Calculated properties

formula, space group, method, remark, "energy of mixing ΔE_mix (reference states: BeTe and BeSe, both in space group F-43m) [meV atom⁻¹]"
cubic Be4Se3Te, P-43m, PET-MAD-S 1.6+D3(BJ) (machine-learned potential), -, 31.80
tetragonal Be2SeTe, P-4m2, GGA-PBE, doubtful: it includes the strain energy of another functional's geometry, 38.37